DFT results

When SnSiGeO6 (P1) (+0.8% biaxial strain in the (010) plane) is calculated with GGA-PBEsol, the atomic volume is 14.5 Å^3/atom. We ran GGA-PBEsol on Sr$_3$Mg$_2$Ag$_2$Sb$_4$ (P$\bar{3}$m1, trigonal) and found that its compression modulus is 45 GPa. When Nb$_2$Ir$_3$Ru$_3$ (P$\bar{3}$m1, trigonal) is calculated with SCAN (remark: doubtful: it includes the strain energy of another functional's geometry), the formation enthalpy is -0.46 eV per atom. When InAlW2O8 (P-3m1) is calculated with GGA-PBEsol, the Debye temperature from elastic constants is 286.3 K. When Zr4PtCu (I422) is calculated with BEEF-vdW, the atomic volume is 20.0 Å^3/atom. When Fe$_3$Co$_2$Ni (C2/m, monoclinic) (P = 9 GPa) is calculated with GGA-PBEsol, the atomic volume is 10.3 Å^3/atom. When CaYAu$_2$Sn$_2$ (P$\bar{3}$m1, trigonal) is calculated with AM05, the atomic volume is 23.3 Å^3/atom. We ran r2SCAN meta-GGA on Ti$_4$In$_2$Sn$_5$Ge (Cm, monoclinic) and found that its In-site bond length averaged over the 12 nearest neighbours is 3.109 Å. We ran N12 on Hf2FeIr3 (Cmmm) (-0.75% uniaxial strain along [001]) and found that its density of states N(E) averaged over approximately E$_F$ ± 0.2 eV is 0.735 states/eV per atom, its spin polarisation near the Fermi level is -35.92 %, its max. atomic spin moment m$_s$ is 1.917 μB, its energy difference ΔE with respect to the unstrained lattice is 0.487 meV/atom and its uniaxial stress σ (positive in tension) is -1.302 GPa. When Lu3CuGeS7 (P63) (at 10 GPa) is calculated with HSE06 hybrid DFT, the theoretical VBM–CBM gap is 2.76 eV. When BaAuSn$_3$ (I4mm, tetragonal) ((001) biaxial strain, ε$_∥$ = -3%, ε$_⊥$ = 0) is calculated with HSE06 hybrid DFT, the density of states N(E) averaged over approximately E$_F$ ± 0.2 eV is 0.187 states/eV per atom. When SnPb$_7$Se$_4$Te$_4$ (Pm, monoclinic) is calculated with rev-vdW-DF2, the theoretical minimum direct band gap is 0.349 eV.